{"formula": "Ba4La4SbAs3", "sg": "Amm2, No. 38", "xc": "r2SCAN+SOC", "volume [Å³/atom]": 34.9}
{"formula": "Mg5In (10-10)", "sg": "R32, No. 155", "case": "9.5-Å-thick slab", "xc": "WC", "N(E) within ~0.2 eV of E_F [states/eV per atom]": 0.423}
{"formula": "Fe2Co3Ga (10-10)", "sg": "P-3m1, No. 164", "case": "3.4-Å-thick slab", "xc": "HSE06", "net spin moment [μ_B/atom]": 1.93}
{"formula": "Ga5AlAs5Sb", "sg": "Pm", "case": "neutral Ga interstitial, 24-atom cell, from the pure elements", "xc": "HSE06", "remark": "doubtful: it includes the strain energy of another functional's geometry", "energy of formation [eV]": 3.04}
{"formula": "CaTiN2", "sg": "Pmmn", "case": "(100) surface, 7.2 Å film", "xc": "r2SCAN", "ionisation energy [eV]": 3.74}
{"formula": "Eu2O2S", "sg": "P-3m1, No. 164", "xc": "HISS", "net spin moment [μ_B/atom]": 2.40}
{"formula": "Ti3In", "case": "(001) film, about 10 Å thick ({10-10} on the underlying hexagonal axes), with Ga for the outermost In", "xc": "PBEsol", "N(E) within ~0.2 eV of E_F [states/eV per atom]": 1.169}
{"formula": "Ca2Rh3As", "sg": "R-3m", "case": "neutral As vacancy, 24-atom cell, from the pure elements", "xc": "optB88-vdW", "remark": "doubtful: it includes the strain energy of another functional's geometry", "energy of formation [eV]": 3.32}
{"formula": "Y5Ir4In", "sg": "P4/mmm, No. 123", "case": "neutral point defect V_Y (4-fold site), 40 atoms/cell", "xc": "r2SCAN-L", "N(E) within ~0.4 eV of E_F [states/eV per atom]": 0.493}
{"formula": "Ta3B2", "sg": "P4/mbm, No. 127", "case": "point defect Sb_Ta (12-fold site), 1 out of 18", "xc": "OFR2", "N(E) within ~0.4 eV of E_F [states/eV per atom]": 0.286}
{"formula": "CoB2SnO6", "sg": "R-3, No. 148", "case": "point defect Bi_Sn, 1 out of 4", "xc": "PBEsol", "ΔE_sub [eV]": 1.50}
{"formula": "CaPd4Ga2Al", "sg": "R-3m, No. 166", "case": "neutral point defect Al_Ga, 32 atoms/cell", "xc": "PBEsol", "N(E) within ~0.4 eV of E_F [states/eV per atom]": 0.331}
{"formula": "Zr3TiSb2As2", "sg": "P3m1, No. 156", "case": "point defect Y_Zr (site 2 of 3), 1 out of 12", "xc": "PBEsol", "N(E) within ~0.4 eV of E_F [states/eV per atom]": 0.400}
{"formula": "CuIn4MnSe8", "sg": "R3m, No. 160", "case": "neutral point defect V_In (4-fold site), relative to the pure elements, supercell of 28 atoms", "xc": "r2SCAN", "energy of formation [eV]": 2.94}
{"formula": "ordered ZnS0.4Te0.6 (1 0 0)", "sg": "I-4m2, No. 119", "case": "6.2-Å-thick slab", "xc": "HSE06", "remark": "doubtful: the cells may differ in a second way, such as a distortion that only some of them made, so their differences needn't come from the stated change", "distance between the top and bottom atomic planes of the slab [Å]": 4.712}
{"formula": "tin (Sn)", "sg": "P63/mmc, No. 194", "case": "(0001)-oriented surface, H-terminated 7.6 Å slab", "xc": "WC", "ionisation energy [eV]": 4.65}
{"formula": "CoPt2Ni3 (0 1 0)", "sg": "Cm, No. 8", "case": "3.9-Å-thick slab", "xc": "PBEsol", "electron work function [eV]": 4.94}
{"formula": "KN2O2SF5", "sg": "P21/m, No. 11", "case": "point defect P_S, 1 out of 4", "xc": "DD-r2SCANH", "calculated gap between the highest occupied and lowest unoccupied levels [eV]": 5.691, "net spin magnetisation per cell [μB]": 1, "maximum site-projected spin moment [μB]": 0.470}
{"formula": "Mn2ZnC", "sg": "P63/mmc, No. 194", "xc": "MS-PBEl", "N(E) within ~0.4 eV of E_F [states/eV per atom]": 0.423, "DOS spin polarization near E_F [%]": -36.52, "maximum site-projected spin moment [μB]": 2.442}
{"formula": "CaZnGe", "sg": "P-6m2, No. 187", "xc": "MACE-MPA-0 (machine-learned potential)", "G_H [GPa]": 30.52, "Hill-averaged Young's modulus [GPa]": 75.11, "single-crystal elastic constant C11 [GPa]": 120.0, "single-crystal elastic constant C12 [GPa]": 33.48, "single-crystal elastic constant C13 [GPa]": 30.83, "single-crystal elastic constant C33 [GPa]": 42.85}
{"formula": "Ca3Pt7Zn2", "sg": "C2/m, No. 12", "xc": "HSE06", "N(E) within ~0.4 eV of E_F [states/eV per atom]": 0.383}
{"formula": "Pd2SbTe3", "sg": "P-3, No. 147", "case": "point defect Nb_Sb, 1 out of 6", "xc": "MS-PBEl", "N(E) within ~0.4 eV of E_F [states/eV per atom]": 0.511}
{"formula": "TaMnNi14", "sg": "P4/mmm, No. 123", "case": "neutral point defect N_i, relative to the pure elements, supercell of 32 atoms", "xc": "PBEsol", "energy of formation [eV]": 0.21}
{"formula": "Pd3Au2In2", "sg": "R-3m, No. 166", "case": "neutral point defect V_In, relative to the pure elements, supercell of 28 atoms", "xc": "PBEsol", "energy of formation [eV]": 2.02}